Calculated properties

Within GGA-PBE, NbTiGe2 (010) (Cmmm) (9.5 Å thick) is found to have an E_vac − EF of 3.75 eV.